First-principles data

compound  system  functional  remark  47Ti isotropic hyperfine interaction at the main spin-bearing atom, charge state -1 [MHz]
Ti-for-Si substitution in the near-interface region of SiO2 on polar-oriented 4H-SiC  1.3 Å into the amorphous SiO2 from interface 2, the C face, (000-1), of 4H-SiC against SiO2, at a site bonded to 1 C + 3 O  HSE06  one site in one model; this method missed its lab check  15.1